Calculated properties

Crystal  Case  Method  Remark  ¹⁷O quadrupole coupling constant (C_Q) [MHz]
low-density a-InGaZnO₄ model with ρ = 5.53 g·cm⁻³  O atom (bonded to 1 In, 1 Ga and 1 Zn; to 2 In and 1 Zn without the defect; 1.89 Å from the defect) at an O vacancy (charge +2; the missing O was bonded to 2 In, 1 Ga and 1 Zn; nearest metals Ga at 2.0 Å, Zn at 2.0 Å, In at 2.2 Å, In at 2.7 Å and In at 2.8 Å)  LAK on r²SCAN geometries  such values missed their lab check; a learned potential made the glass  5.01